formula	symmetry	system	functional	remark	result
(10-10)-oriented Co1 Ni1 Pt2 surface	R-3m, No. 166	7.7 Å film	hybrid DFT (HSE06)	doubtful: it includes the strain energy of another functional's geometry	specific surface energy 1.91 J m-2
(11-20)-oriented La1 O3 Sc1 surface	P-6m2, No. 187	8.9 Å film	DFT (LDA)	doubtful: it includes the strain energy of another functional's geometry	specific surface energy 1.81 J m-2
Hf3Zr4TiN8	R-3m	O substituting for N (next to 3 Hf and 3 Zr), 1 in 16	SevenNet-0 (machine-learned potential)	-	substitution energy E_sub -1.14 eV
Pd3 Pt5	R-3m, No. 166	point defect Au_Pd, 1 in 12	SOGGA	doubtful: it includes the strain energy of another functional's geometry	substitution energy E_sub 0.22 eV
(010)-oriented double perovskite MgLa2RhO6 surface	-	8.4 Å film	DFT-PBEsol	-	work function 5.04 eV
hexagonal Sb2Te	P-3m1, No. 164	point defect Se_Te (3-fold site), 8.33% Se	HSE06+D3(BJ)	doubtful	electronic density of states near the Fermi level (within about 0.4 eV) 0.136 states/eV per atom
Ag1 Au1 Hg2 S2	P-1, No. 2	-	MACE-MPA-0 (machine-learned potential)	doubtful: the cell and its end members may not have kept one structure	enthalpy of mixing ΔH_mix from the C2/m end members AuHgS and AgHgS -8.800 meV atom⁻¹
(11-20)-oriented Co1 Mo1 Ru2 surface	P-6m2, No. 187	8.1 Å film	DFT (r2SCAN)	-	net magnetic moment μ 0.67 μ_B/atom
Au1 Ba2 N1	R-3m, No. 166	-	r2SCAN+D4	-	effective mass of electrons 0.25 m_0
Ga2 Hf2 Ti1	P4/mbm, No. 127	point defect Pb_Ga, 1 in 12	DFT (r2SCAN)	-	spin polarization ratio near the Fermi energy -4.44 %; maximum site-projected spin moment 1.202 μ_B
Zr3Ti3GaBiSb	P-6	-	MACE-MPA-0 (machine-learned potential)	-	bulk modulus B 117 GPa
grattarolaite (Fe3PO7)	R3m	neutral O vacancy (3-fold site), 33-atom cell	DFT-PBEsol	not the ground state	net spin magnetic moment per cell 43 μ_B; maximum site-projected spin moment 4.002 μ_B
(11-20)-oriented Ir1 K1 Se2 surface	R-3m, No. 166	5.8 Å film	DFT (r2SCAN)	-	work function 3.48 eV
(110)-oriented Al1 La3 Zn2 surface	P4/mmm, No. 123	5.2 Å film	DFT-PBEsol	doubtful	electronic density of states near the Fermi level (within about 0.2 eV) 1.304 states/eV per atom
As4 Ca3 Hg4 Mg1	P1, No. 1	-	DFT (r2SCAN)	-	ΔE_f -0.64 eV per atom
Ni3GeSi	P-6m2	-	DFT (r2SCAN)	-	electronic density of states near the Fermi level (within about 0.2 eV) 0.427 states/eV per atom
Nb3 Ru1	Cmcm, No. 63	-	DFT (LDA)	doubtful: it includes the strain energy of another functional's geometry	ΔE_f -0.18 eV per atom
tetragonal Fe2B	-	point defect C_B, 1 in 8	hybrid DFT (HSE06)	doubtful: it includes the strain energy of another functional's geometry	substitution energy E_sub 1.84 eV
(100)-oriented ordered Mg0.2Hg0.8S0.2Te0.8 surface	I-4m2, No. 119	6.8 Å film	r2SCAN+D3(BJ)-ATM	-	valence band maximum below the vacuum level 5.22 eV
ordered BiSbSe0.5Te2.5	C2/m, No. 12	neutral point defect V_Sb, 40-atom cell, from the pure elements	PBEsol+D3(BJ)	doubtful: it includes the strain energy of another functional's geometry	energy of formation 2.75 eV
Ge1 Sb2 Te4	Pbam, No. 55	neutral point defect Te_i, 28-atom cell, from the pure elements	PET-OMAD-S (machine-learned potential)	doubtful: it includes the strain energy of another functional's geometry	energy of formation 0.09 eV
(110)-oriented Al1 Au2 Pd2 surface	I4/mmm, No. 139	8.2 Å film	hybrid DFT (HSE06)	doubtful: it includes the strain energy of another functional's geometry	specific surface energy 1.18 J m-2
scheelite LuPO4	-	neutral point defect V_Lu, 24-atom cell	DFT (r2SCAN)	-	average outward relaxation of the first-neighbor shell around the defect 0.094 angstrom; largest atomic shift in the host crystal 0.188 angstrom
Cu3 Ni1	C2/m, No. 12	neutral point defect V_Cu (site 3 of 3), 32-atom cell	DFT (LDA)	-	electronic density of states near the Fermi level (within about 0.4 eV) 0.570 states/eV per atom